Calculated properties

solid Ti(C5Me5)2(NH2), molecular solid, P21/c, 4 f.u. per primitive cell / PBE0-D4//rev-vdW-DF2 (remark: the same calculation in rev-vdW-DF2 missed its lab check on differences between like compounds) / ΔE_sub (static, no vibrations): 96.9 kJ/mol / heat of sublimation at 298 K (approximated as static energy − 2RT): 91.9 kJ/mol / D4 term of the sublimation energy excluding zero-point and thermal effects: 112.0 kJ/mol
gaseous SnF4(C2H4), name: (ethylene)tetrafluorotin / ωB97X-D3(BJ) / Hirshfeld charge on Sn: 0.87 e / q_Hirshfeld per F atom: -0.26 e / total Hirshfeld charge of the C2H4 fragment: 0.18 e
gaseous MoCl(PMe3)⁻, anion of: chloro(trimethylphosphine)molybdenum / ωB97M-V//ωB97X-D3(BJ) / ground state multiplicity M: 5
amorphous HfO₂ with 6.7×10¹⁴ OH/cm², reaction O-H* + MoO2Br2 → O-MoO2Br* + HBr, 1.19 nm² slab cell, gas phase at 10 Pa / transition-state theory on r²SCAN+rVV10 (remark: this method missed its lab check on sticking probabilities; one patch of a glass that a learned potential made; with estimated vibrations) / lg(r_net / s⁻¹) per site, competing pathways excluded, T = 150 °C: 3.0 / lg(r_net / s⁻¹) per site, competing pathways excluded, T = 250 °C: 4.1 / lg(r_net / s⁻¹) per site, competing pathways excluded, T = 350 °C: 4.1 / lg(r_net / s⁻¹) per site, competing pathways excluded, T = 450 °C: 4.1
single Rh adatom at a B-type step on Rh(111) with 50% Zn in the edge row, at every other site / PBEsol (remark: the same calculation in r2SCAN+rVV10 missed its lab check on barriers; the adatom is metastable, as it's lower once it enters or rearranges the surface; the added element's arrangement is assumed) / E_d on the upper terrace (hop mechanism): 0.202 eV / migration barrier along the step bottom, by hopping: 0.615 eV / activation energy for hopping down over the step edge, starting at the upper edge: 1.014 eV / Ehrlich–Schwoebel barrier for hopping (step-descent saddle energy minus terrace saddle energy): 0.784 eV / E_ex for descent of the step (from the upper edge): 0.363 eV / E_ES (exchange), descent saddle relative to terrace saddle: 0.132 eV
H/Si(001)-(2×1), reaction SiH3(g) + H* → SiH4(g) (abstraction by a radical) at a surface Si atom, 2.36 nm² slab cell / r²SCAN+rVV10 (remark: not checked against measurements) / energy of adsorption before reaction, with negative values for bound states: -0.20 eV / energy of reaction between isolated reactants and isolated products: -0.49 eV / reaction energy to the adsorbed product state, referenced to the separated reactants, before desorption: -0.71 eV / desorption energy of the gaseous product: 0.22 eV
stack of two identically oriented HfSe₂ monolayers arranged as AbC AbC, stacking order: bottom → top, anions: uppercase / optB86b-vdW (remark: not checked against measurements) / VBM relative to the vacuum level above: -5.590 eV / CBM energy referenced to the top-surface vacuum level: -5.181 eV
CH₃F adsorbed on the Al/Rh-terminated RhAl(110) surface / rev-vdW-DF2 / ΔZPE of adsorption: 0.02 eV / net charge of the adsorbed species by Bader analysis: -0.09 e / work function change upon adsorption at one adsorbate per 1.01 nm²: -0.68 eV / highest unscaled harmonic adsorbate frequency ω_max: 3072 1/cm
gas-phase reaction La(Me-amd)3 + H2O → La(OH)(Me-amd)2 + HMe-amd, Me-amd: N,N'-dimethylacetamidinato / transition-state theory on ωB97M(2)//PBE0-D3(BJ) (remark: not checked against measurements; the saddle lies below the separated products; the reactants first form a complex; the barrier from the reactants' complex may be much higher) / log10 of the reaction frequency per molecule (s⁻¹) in 100 Pa of co-reactant at 200 °C: 6.9 / log10 of the reaction frequency per molecule (s⁻¹) in 100 Pa of co-reactant at 300 °C: 5.9 / log10 of the reaction frequency per molecule (s⁻¹) in 100 Pa of co-reactant at 400 °C: 5.0
gas-phase reaction Ti(NMe2)3(StBu) → Ti(NMe2)3 + StBu / PBE0-D3(BJ) (remark: not checked against measurements) / bond dissociation enthalpy at 298 K: 326.4 kJ/mol / ΔS of reaction at T = 298 K and p = 1 bar: 193 J/(mol K)
α-cristobalite SiO₂(101) with 4.9 Q3 silanols (single Si-OH) per nm², reaction O-Sn(NMe2)3* + O3 → O-Sn(NMe2)2(NMeCH2-OOOH)* (oxidant's insertion; following O-H* + Sn(NMe2)4 → O-Sn(NMe2)3* + HNMe2; the grafted Sn is bonded to one O of the surface), 1.63 nm² slab cell / rev-vdW-DF2//r²SCAN+rVV10 (remark: not checked against measurements; an electron probably moves on adsorption; the surface has already gained unpaired spins) / energy of adsorption before reaction, with negative values for bound states: -0.91 eV
amorphous indium gallium zinc oxide with an atomic ratio of In:Ga:Zn = 3:1:1, O atom (neighbours In at 2.08 Å (which has 5 O), In at 2.11 Å (6 O), In at 2.16 Å (5 O)), pristine, quenched model 3, 1 eV broadening, energies calibrated against the measured ZnO peak / r²SCAN with half a core hole (remark: such values missed their lab check; a learned potential made the glass) / leading-edge position of the O K-edge XAS at σ_abs = 0.25 Mb: 531.25 eV / O K-edge XAS centroid (528–548 eV): 538.17 eV / O K-edge XAS peak position (1st of 3 peaks): 533.1 eV / O K-edge absorption peak energy (2nd of 3 peaks): 536.9 eV / O K-edge XAS peak energy E_peak (3rd of 3): 543.7 eV